First-principles data

formula	space group	method	remark	ΔE_mix vs. Fm3̄m Tl₂VF₆ and Fm3̄m Tl₂VCl₆ [meV per atom]
orthorhombic Tl₂VCl₃F₃	Fmm2	r2SCAN meta-GGA	doubtful: the cell and its end members may not have kept one structure	-33.11